low-density amorphous structure of InGaZnO4 at 4.75 grams per cubic centimetre, O atom (bonded to 1 In and 2 Ga; 3.36 Å from the defect) at interstitial H (charge -1; as a hydroxyl; nearest metals Ga at 2.3 Å, In at 2.6 Å, Zn at 3.0 Å, Ga at 3.1 Å and In at 3.1 Å) by r2SCAN (remark: not checked against measurements; a learned potential made the glass; metals trap two of the electrons, and in HSE06 such forms are almost never as stable as charge +1; without the cell's charged background, about 0.2 eV higher per unit of positive charge; with the core hole its sign may differ) -> initial-state chemical shift of the O 1s binding energy from its mean in the defect-free film -0.16 eV, initial-state oxygen 1s core-electron binding energy minus that of the same atom without the defect -0.11 eV